When Zr5N4 in I4/m is calculated with anisotropic Eliashberg theory in r²SCAN, the superconducting temperature by anisotropic Eliashberg theory in r2SCAN is 13.2 K.